DFT results

At the MS1 level, NbTiSr2O6 (space group I4/m) shows a density of electronic states g(E) within roughly 0.2 eV on either side of the Fermi level of 0.221 states/eV per atom.